Simulation summary

crystal & symmetry & case & theory & remark & result \\
\hline
Cd$_4$S$_2$TeSe & P$\bar{4}$m2 & 2 + 2 superlattice & GGA-PBEsol & - & density 5.362 g cm⁻³; mean nearest-neighbour distance 2.591 Å; a-axis lattice constant 4.300 Å; c-axis length 24.13 Å; average distance from Te to its 4 nearest neighbors 2.776 Å; average distance from Se to its 4 nearest neighbors 2.633 Å \\
SnBa$_2$GeO$_6$ & P4/mmm & 1 + 1 superlattice & PBEsol+D3(BJ) & doubtful & average DOS within approximately ±0.4 eV of the Fermi level 0.023 states/eV per atom \\
SnSSe & - & free-standing 2D crystal, two layers, turned 180°, Se over Se & rev-vdW-DF2 & doubtful & ionization potential (IP) 6.59 eV \\
ordered GaSe$_{0.5}$S$_{0.5}$ & - & free-standing 2D crystal, two layers, turned 180°, S over Se & PBE+D3(BJ) & - & interlayer binding energy E$_b$ of the two sheets 0.196 J m-2 \\